Simulation summary

With r2SCAN, we obtain for the potassium hafnium nitride KHf2N3 (space group P6_3/mmc) an E_f of -1.63 eV atom⁻¹.
Calculations on the Mg-Ni-Pt compound Mg2NiPt9 (space group P4/mmm) with r2SCAN yield an E_f of -0.45 eV atom⁻¹.
With r2SCAN, we obtain for the calcium tantalum oxide Ca3Ta2O8 (space group I4_1/a) an E_f of -3.31 eV atom⁻¹.
With r2SCAN, we obtain for Mn5Si3B (space group P-62m) an E_f of -0.35 eV atom⁻¹.
Calculations on silver tantalate (space group R-3c) with r²SCAN+U yield an E_f of -2.32 eV atom⁻¹.
Calculations on Sr2SbO2(PO4) (space group Cmc21) with r2SCAN yield an E_f of -2.71 eV atom⁻¹.
Calculations on Rh3GaSb (space group P3m1) with r2SCAN yield an E_f of -0.43 eV atom⁻¹.
Calculations on the Sc-Ir-Al compound ScIrAl2 (space group Cmcm) with r2SCAN yield an E_f of -0.91 eV atom⁻¹.
Calculations on CsCuSiS3 (space group P2_1/c) with r²SCAN+rVV10 yield an E_f of -0.93 eV atom⁻¹.
With r²SCAN+U, we obtain for MoO3 (space group P31c) an E_f of -1.86 eV atom⁻¹. Measurements on MoO3 (molybdite, Pnma) find a formation enthalpy of -745.2 kJ/mol (298 K).
With r2SCAN, we obtain for the nickel titanium oxide NiTi11O24 (space group Pmmm) an E_f of -3.09 eV atom⁻¹.
With r²SCAN0, we obtain for Ba26MgO27 (space group Fm-3m) an E_f of -2.71 eV atom⁻¹.
Calculations on the titanium molybdenum nitride Ti12Mo4N15 (space group Fmm2) with r2SCAN yield an E_f of -1.57 eV atom⁻¹.
Calculations on the tin silicide Sn2Si15 (space group P222_1) with r²SCAN+rVV10 yield an E_f of 0.05 eV atom⁻¹.
Calculations on monoclinic niobium ditelluride with r²SCAN+rVV10 yield an E_f of -0.54 eV atom⁻¹.
With r²SCAN+rVV10, we obtain for NiAlF7 (space group P21) an E_f of -2.60 eV atom⁻¹.